Relaxed structures from a DFT study of C on Ga's site at the As core of the Lomer edge dislocation in GaAs (F-43m)

They can include metastable forms and reference structures, such as a clean host or a free molecule. Learned potentials proposed many of the starting structures, and made any amorphous part.

The defect in the dipole's cell (As280CGa279, net moment 0.7 μB), relaxed in r2SCAN:
560
Lattice="19.9079 -20.1493 -2.0116 19.9108 20.1493 1.9971 0 0 16.0337" pbc="T T T"
Ga 19.983 -17.988 -0.005
As 22.071 -16.55 -0.009
As 18.191 -16.404 0.022
Ga 24.441 -12.274 -0.009
Ga 20.46 -12.221 -0.003
Ga 16.553 -12.136 -0.006
Ga 12.634 -11.99 -0.011
As 26.514 -10.876 -0.01
As 22.468 -10.792 -0.007
As 10.616 -10.685 -0.008
As 14.637 -10.681 -0.007
As 18.536 -10.745 -0.007
Ga 8.617 -6.681 -0.003
Ga 12.589 -6.679 -0.008
Ga 16.492 -6.565 -0.008
Ga 20.363 -6.473 -0.009
Ga 24.371 -6.462 -0.01
Ga 28.445 -6.383 -0.011
Ga 32.541 -6.367 -0.011
As 10.605 -5.367 -0.004
As 6.713 -5.23 -0.001
As 14.495 -5.226 -0.006
As 18.346 -5.036 -0.008
As 22.306 -5.024 -0.009
As 26.336 -4.973 -0.01
As 34.677 -4.995 -0.011
As 30.468 -4.864 -0.011
Ga 9.377 -1.244 -0.003
Ga 11.811 -1.243 -0.003
C 32.674 -0.966 -0.012
Ga 5.534 -0.824 -0.001
Ga 15.655 -0.821 -0.006
Ga 1.515 -0.729 0
Ga 19.659 -0.739 -0.008
Ga 23.67 -0.697 -0.009
Ga 37.265 -0.663 -0.014
Ga 27.769 -0.489 -0.011
As 32.705 -1.944 1.681
Ga 28.815 2.546 1.821
Ga 34.751 -3.46 1.923
Ga 32.416 2.461 1.942
As 30.63 4.081 1.904
As 19.554 -19.393 1.991
Ga 22.273 -15.129 2
Ga 18.34 -15.036 2.034
As 24.358 -13.727 1.996
As 20.366 -13.631 2.011
As 16.487 -13.504 2.004
Ga 18.531 -9.355 1.998
Ga 22.46 -9.353 1.998
Ga 26.498 -9.388 1.998
Ga 30.515 -9.394 1.994
Ga 10.609 -9.343 1.995
Ga 14.624 -9.337 1.997
As 8.602 -8.024 2.001
As 12.618 -8.022 1.997
As 16.572 -7.933 1.998
As 20.468 -7.894 1.997
As 24.463 -7.92 1.996
As 28.499 -7.874 1.997
Ga 10.594 -4.036 2.001
Ga 6.823 -3.869 2.004
Ga 14.371 -3.865 1.998
Ga 18.146 -3.624 1.997
Ga 22.114 -3.594 1.997
Ga 26.199 -3.51 1.99
Ga 30.44 -3.314 1.953
As 8.772 -2.519 2.001
As 12.422 -2.518 2.002
As 5.101 -2.217 2.003
As 16.095 -2.212 1.998
As 20.03 -2.144 1.996
As 24.03 -2.116 1.992
As 36.947 -2.091 1.974
As 28.154 -1.998 1.956
Ga 8.184 1.909 2.001
Ga 13.033 1.911 2.002
Ga 4.069 2.103 2.002
Ga 17.166 2.101 2
Ga 21.186 2.151 1.998
Ga 25.132 2.212 1.986
Ga 36.073 2.381 2.036
As 10.612 3.11 2.001
As 6.251 3.473 2.001
As 14.98 3.466 2.002
As 19.088 3.586 2.001
As 23.067 3.64 1.999
As 26.827 3.888 1.981
As 34.299 3.961 2.014
Ga 8.601 7.726 2.002
Ga 12.627 7.725 2.001
Ga 16.7 7.868 2.001
Ga 20.695 7.897 1.999
Ga 24.599 7.991 1.994
Ga 28.53 8.124 1.981
As 10.613 9.25 2.001
As 14.622 9.271 2.001
As 18.681 9.337 2.001
As 22.612 9.386 1.998
As 26.523 9.44 1.993
Ga 24.632 13.572 1.997
Ga 16.749 13.674 1.999
Ga 20.756 13.674 1.998
As 18.804 15.125 1.998
As 22.775 15.103 1.997
Ga 33.218 -0.619 3.844
As 35.444 0.869 3.939
Ga 30.58 5.445 3.9
Ga 19.949 -17.996 3.999
As 22.045 -16.558 3.999
As 18.077 -16.499 3.999
Ga 24.438 -12.275 4.002
Ga 20.457 -12.222 4.014
Ga 16.546 -12.133 4.005
Ga 12.617 -11.998 3.995
As 26.512 -10.877 4.001
As 22.465 -10.793 4.005
As 10.61 -10.685 4.001
As 14.624 -10.687 3.998
As 18.533 -10.744 4.005
Ga 8.616 -6.683 4.006
Ga 12.587 -6.681 4.001
Ga 16.491 -6.565 4.002
Ga 20.365 -6.471 4.001
Ga 24.378 -6.459 3.999
Ga 28.462 -6.363 3.993
Ga 32.556 -6.355 3.989
As 10.604 -5.369 4.005
As 6.712 -5.232 4.008
As 14.493 -5.226 4.003
As 18.346 -5.036 4.001
As 22.31 -5.024 4
As 26.346 -4.967 3.994
As 34.651 -4.928 3.957
As 30.507 -4.831 3.968
Ga 9.383 -1.243 4.005
Ga 11.816 -1.242 4.005
Ga 5.541 -0.824 4.007
Ga 15.666 -0.82 4.002
Ga 1.532 -0.739 4.006
Ga 19.684 -0.739 4
Ga 23.727 -0.695 3.994
Ga 37.305 -0.676 3.981
Ga 27.825 -0.632 3.987
As 7.74 0.528 4.005
As 13.47 0.525 4.006
As 3.673 0.699 4.005
As 17.545 0.696 4.003
As 21.579 0.748 4.001
As 25.62 0.817 3.993
As 29.266 1.344 3.955
As 31.748 1.309 4.003
Ga 10.614 4.639 4.006
Ga 6.41 4.916 4.007
Ga 14.82 4.912 4.006
Ga 18.876 5.009 4.004
Ga 22.85 5.05 4.001
Ga 26.701 5.266 3.974
Ga 34.379 5.325 4.007
As 8.584 6.22 4.006
As 12.646 6.219 4.006
As 16.787 6.413 4.006
As 20.811 6.475 4.005
As 24.686 6.609 3.994
As 28.575 6.756 3.962
As 32.521 6.821 3.986
Ga 14.626 10.764 4.004
Ga 18.675 10.782 4.007
Ga 22.602 10.781 4.001
Ga 26.516 10.791 3.995
As 16.667 12.222 4.006
As 20.662 12.246 4.002
As 24.565 12.198 4
As 12.615 12.282 4.004
Ga 22.961 16.519 4.001
Ga 18.975 16.575 3.989
As 21.075 18.005 3.998
As 32.827 -2.014 5.929
As 19.549 -19.399 6.004
Ga 18.294 -15.089 6.004
Ga 22.26 -15.134 6.004
As 20.332 -13.662 6.003
As 24.349 -13.731 6.003
As 16.473 -13.517 6.005
Ga 26.504 -9.381 6.003
Ga 30.521 -9.386 6.001
Ga 10.603 -9.346 6.008
Ga 14.615 -9.344 6.004
Ga 18.53 -9.35 6.005
Ga 22.465 -9.347 6.003
As 8.599 -8.026 6.01
As 12.613 -8.025 6.006
As 16.566 -7.936 6.005
As 20.47 -7.892 6.005
As 24.468 -7.915 6.003
As 28.51 -7.861 6
Ga 10.598 -4.036 6.008
Ga 6.828 -3.87 6.012
Ga 14.376 -3.864 6.005
Ga 18.155 -3.623 6.004
Ga 22.13 -3.591 6.003
Ga 26.222 -3.516 5.999
Ga 34.814 -3.512 5.986
Ga 30.52 -3.361 5.983
As 8.776 -2.519 6.009
As 12.427 -2.518 6.011
As 5.107 -2.218 6.011
As 16.102 -2.213 6.006
As 20.043 -2.144 6.004
As 24.055 -2.113 6.001
As 36.978 -2.102 5.988
As 28.222 -2.024 5.999
Ga 8.178 1.91 6.01
Ga 13.035 1.91 6.01
Ga 4.052 2.102 6.011
Ga 17.17 2.1 6.008
Ga 21.188 2.147 6.005
Ga 25.131 2.196 5.998
Ga 35.92 2.207 5.984
Ga 28.798 2.656 5.979
Ga 32.261 2.664 5.998
As 10.611 3.109 6.01
As 6.24 3.47 6.01
As 14.982 3.465 6.011
As 19.091 3.584 6.009
As 23.069 3.635 6.007
As 26.777 3.918 5.998
As 34.278 3.932 5.997
As 30.529 4.259 5.985
Ga 8.601 7.727 6.011
Ga 12.628 7.727 6.01
Ga 16.7 7.87 6.01
Ga 20.695 7.897 6.009
Ga 24.601 7.987 5.998
Ga 28.537 8.108 5.971
As 10.613 9.251 6.011
As 14.623 9.274 6.01
As 18.682 9.337 6.011
As 22.614 9.384 6.005
As 26.53 9.429 5.991
Ga 24.634 13.566 6.007
Ga 16.73 13.715 5.988
Ga 20.752 13.678 6.002
As 18.804 15.139 5.997
As 22.777 15.101 6.005
Ga 19.948 -17.997 8.009
As 22.045 -16.559 8.007
As 18.077 -16.499 8.008
Ga 24.439 -12.273 8.004
Ga 20.457 -12.223 7.993
Ga 16.546 -12.133 8.004
Ga 12.617 -11.998 8.017
As 26.515 -10.873 8.005
As 22.465 -10.794 8
As 10.609 -10.685 8.015
As 14.624 -10.688 8.011
As 18.532 -10.745 8.004
Ga 8.618 -6.684 8.015
Ga 12.59 -6.681 8.009
Ga 16.494 -6.564 8.007
Ga 20.369 -6.469 8.007
Ga 24.382 -6.457 8.007
Ga 28.471 -6.364 8.006
Ga 32.574 -6.364 8.006
As 10.606 -5.369 8.013
As 6.715 -5.232 8.015
As 14.496 -5.226 8.01
As 18.35 -5.035 8.008
As 22.317 -5.02 8.008
As 26.356 -4.966 8.007
As 34.682 -4.956 8.005
As 30.527 -4.837 8.006
Ga 9.384 -1.243 8.014
Ga 11.818 -1.242 8.014
Ga 5.541 -0.824 8.015
Ga 15.669 -0.821 8.011
Ga 1.532 -0.74 8.015
Ga 19.689 -0.74 8.009
Ga 23.731 -0.699 8.008
Ga 37.312 -0.694 8.002
Ga 27.825 -0.629 8.007
Ga 33.229 -0.63 8.005
As 7.74 0.527 8.014
As 13.472 0.524 8.015
As 3.671 0.697 8.015
As 17.548 0.695 8.012
As 21.584 0.747 8.01
As 25.624 0.815 8.009
As 35.425 0.828 8.002
As 29.282 1.339 8.006
As 31.766 1.33 8.004
Ga 10.613 4.64 8.014
Ga 6.404 4.915 8.014
Ga 14.82 4.913 8.015
Ga 18.875 5.009 8.013
Ga 22.847 5.048 8.012
Ga 26.684 5.283 8.007
Ga 34.372 5.298 8.003
Ga 30.532 5.547 8.005
As 8.581 6.219 8.014
As 12.646 6.22 8.015
As 16.786 6.414 8.015
As 20.809 6.476 8.015
As 24.671 6.619 8.01
As 28.525 6.813 8.006
As 32.531 6.826 8.003
Ga 14.632 10.774 8.01
Ga 18.67 10.797 8.008
Ga 22.604 10.78 8.009
Ga 26.527 10.769 8.008
As 16.662 12.248 8.001
As 24.575 12.185 8.009
As 12.622 12.293 8.008
As 20.664 12.251 8.008
Ga 22.969 16.517 8.009
Ga 18.995 16.566 8.006
As 21.086 18.003 8.007
As 19.553 -19.394 10.017
Ga 22.272 -15.13 10.006
Ga 18.339 -15.037 9.973
As 24.358 -13.728 10.007
As 20.366 -13.632 9.995
As 16.487 -13.505 10.005
Ga 18.532 -9.355 10.009
Ga 22.462 -9.353 10.006
Ga 26.504 -9.382 10.009
Ga 30.521 -9.387 10.011
Ga 10.609 -9.343 10.02
Ga 14.624 -9.337 10.011
As 8.602 -8.024 10.02
As 12.618 -8.022 10.014
As 16.573 -7.933 10.011
As 20.47 -7.894 10.009
As 24.466 -7.919 10.008
As 28.51 -7.861 10.012
Ga 10.598 -4.036 10.016
Ga 6.827 -3.869 10.02
Ga 14.376 -3.864 10.013
Ga 18.155 -3.624 10.012
Ga 22.13 -3.591 10.013
Ga 26.222 -3.516 10.014
Ga 34.814 -3.513 10.024
Ga 30.52 -3.361 10.028
As 8.776 -2.52 10.016
As 12.427 -2.518 10.02
As 5.107 -2.217 10.019
As 16.102 -2.213 10.015
As 20.042 -2.145 10.014
As 24.055 -2.113 10.015
As 36.978 -2.102 10.017
As 28.221 -2.025 10.014
Ga 8.178 1.909 10.018
Ga 13.035 1.91 10.018
Ga 4.052 2.101 10.02
Ga 17.169 2.099 10.015
Ga 21.188 2.146 10.015
Ga 25.131 2.195 10.02
Ga 35.92 2.207 10.02
Ga 28.798 2.656 10.033
Ga 32.261 2.664 10.01
As 10.611 3.109 10.018
As 6.24 3.47 10.017
As 14.982 3.465 10.019
As 19.091 3.584 10.017
As 23.069 3.634 10.016
As 26.777 3.918 10.016
As 34.278 3.932 10.009
As 30.53 4.259 10.026
Ga 8.603 7.729 10.017
Ga 12.629 7.731 10.017
Ga 16.699 7.875 10.017
Ga 20.69 7.905 10.016
Ga 24.599 7.989 10.02
Ga 28.536 8.109 10.041
As 10.615 9.256 10.017
As 14.624 9.281 10.017
As 18.676 9.351 10.017
As 22.611 9.388 10.017
As 26.528 9.43 10.026
Ga 24.638 13.565 10.011
Ga 16.749 13.697 10.016
Ga 20.758 13.676 10.014
As 18.813 15.134 10.014
As 22.782 15.1 10.012
As 32.827 -2.015 10.08
Ga 19.983 -17.989 12.013
As 22.071 -16.55 12.014
As 18.191 -16.405 11.986
Ga 24.441 -12.274 12.011
Ga 20.46 -12.222 12.009
Ga 16.553 -12.136 12.015
Ga 12.634 -11.99 12.023
As 26.514 -10.876 12.011
As 22.468 -10.793 12.011
As 10.616 -10.685 12.023
As 14.637 -10.681 12.016
As 18.536 -10.745 12.015
Ga 8.617 -6.681 12.023
Ga 12.59 -6.679 12.018
Ga 16.493 -6.565 12.016
Ga 20.366 -6.474 12.014
Ga 24.377 -6.462 12.013
Ga 28.462 -6.363 12.019
Ga 32.556 -6.355 12.022
As 10.606 -5.368 12.022
As 6.712 -5.23 12.024
As 14.496 -5.225 12.018
As 18.349 -5.036 12.016
As 22.311 -5.025 12.015
As 26.345 -4.969 12.018
As 30.507 -4.831 12.044
Ga 9.383 -1.243 12.021
Ga 11.817 -1.243 12.022
Ga 5.541 -0.824 12.024
Ga 15.666 -0.821 12.019
Ga 1.532 -0.739 12.025
Ga 19.684 -0.74 12.019
Ga 23.726 -0.696 12.022
Ga 37.304 -0.677 12.024
Ga 27.825 -0.633 12.027
As 7.74 0.527 12.022
As 13.47 0.524 12.023
As 3.673 0.699 12.025
As 17.545 0.695 12.02
As 21.578 0.747 12.019
As 25.62 0.816 12.025
As 31.748 1.31 12.005
Ga 10.615 4.64 12.02
Ga 6.41 4.916 12.02
Ga 14.821 4.913 12.021
Ga 18.876 5.011 12.02
Ga 22.849 5.051 12.019
Ga 26.7 5.266 12.039
Ga 34.378 5.324 11.999
As 8.585 6.22 12.02
As 12.647 6.221 12.02
As 16.786 6.415 12.02
As 20.81 6.477 12.018
As 24.685 6.61 12.024
As 32.521 6.821 12.021
Ga 14.631 10.774 12.024
Ga 18.668 10.797 12.026
Ga 22.599 10.784 12.021
Ga 26.515 10.792 12.022
As 16.661 12.248 12.032
As 24.564 12.199 12.02
As 12.622 12.293 12.026
As 20.66 12.254 12.022
Ga 22.969 16.516 12.017
Ga 18.995 16.566 12.023
As 21.087 18.002 12.018
As 34.651 -4.928 12.053
As 35.444 0.869 12.065
As 29.266 1.343 12.056
Ga 30.58 5.445 12.109
As 28.575 6.757 12.05
Ga 33.218 -0.619 12.165
As 19.534 -19.374 14.021
Ga 22.28 -15.127 14.019
Ga 18.344 -15.031 14.02
As 24.362 -13.725 14.018
As 20.372 -13.629 14.02
As 16.487 -13.508 14.021
Ga 18.533 -9.355 14.02
Ga 22.461 -9.354 14.018
Ga 26.498 -9.388 14.016
Ga 30.515 -9.394 14.018
Ga 10.611 -9.34 14.024
Ga 14.626 -9.337 14.021
As 8.602 -8.023 14.027
As 12.62 -8.021 14.022
As 16.574 -7.932 14.021
As 20.469 -7.894 14.02
As 24.463 -7.92 14.018
As 28.499 -7.874 14.016
Ga 10.594 -4.035 14.025
Ga 6.823 -3.868 14.029
Ga 14.372 -3.865 14.022
Ga 18.147 -3.625 14.021
Ga 22.114 -3.595 14.019
Ga 26.199 -3.511 14.023
As 8.772 -2.519 14.024
As 12.423 -2.518 14.029
As 5.101 -2.216 14.028
As 16.096 -2.212 14.024
As 20.03 -2.145 14.023
As 24.03 -2.117 14.024
As 36.945 -2.091 14.032
Ga 8.184 1.909 14.026
Ga 13.033 1.911 14.025
Ga 4.069 2.103 14.028
Ga 17.166 2.101 14.022
Ga 21.185 2.151 14.021
Ga 25.132 2.212 14.031
Ga 36.072 2.381 13.968
As 10.612 3.11 14.025
As 6.251 3.472 14.025
As 14.98 3.466 14.026
As 19.087 3.586 14.024
As 23.067 3.64 14.021
As 26.826 3.889 14.032
As 34.299 3.961 13.993
Ga 8.603 7.727 14.024
Ga 12.628 7.727 14.025
Ga 16.699 7.87 14.025
Ga 20.695 7.898 14.023
Ga 24.599 7.991 14.024
Ga 28.53 8.124 14.031
As 10.614 9.251 14.024
As 14.623 9.274 14.025
As 18.681 9.337 14.023
As 22.611 9.386 14.023
As 26.523 9.44 14.024
Ga 24.63 13.573 14.024
Ga 16.729 13.715 14.045
Ga 20.75 13.68 14.029
As 18.802 15.14 14.033
As 22.774 15.106 14.025
Ga 34.751 -3.461 14.087
Ga 30.44 -3.314 14.059
As 28.154 -1.999 14.057
Ga 32.416 2.462 14.066
As 30.629 4.081 14.105
Ga 28.815 2.546 14.19
As 32.705 -1.944 14.328
As 7.737 0.528 16.03
As 13.463 0.526 16.031
As 3.667 0.702 16.032
As 17.53 0.697 16.028
As 21.545 0.749 16.026
As 25.536 0.81 16.025
As 33.04 0.884 16.021
As 29.509 1.14 16.022
As 35.633 1.149 16.019
Ga 10.616 4.64 16.03
Ga 6.413 4.917 16.03
Ga 14.82 4.912 16.03
Ga 18.876 5.009 16.029
Ga 22.85 5.051 16.027
Ga 26.69 5.267 16.023
Ga 34.388 5.302 16.02
Ga 30.577 5.495 16.022
As 8.586 6.221 16.03
As 12.647 6.219 16.029
As 16.786 6.413 16.03
As 20.81 6.475 16.028
As 24.681 6.614 16.025
As 28.56 6.771 16.023
As 32.544 6.827 16.02
Ga 14.626 10.764 16.031
Ga 18.675 10.782 16.027
Ga 22.602 10.781 16.027
Ga 26.516 10.793 16.025
As 16.667 12.222 16.027
As 20.661 12.247 16.028
As 24.564 12.199 16.027
As 12.615 12.282 16.03
Ga 22.959 16.522 16.029
Ga 18.974 16.575 16.041
As 21.074 18.007 16.029
